DFT results

Q: What does r2SCAN+rVV10 give for Mo(110) [Im-3m] grown on ScPO₄(110) [I4₁/amd] (remark: this method failed a lab check: work of separation)?
A: The work of interfacial separation is 1.34 J/m^2.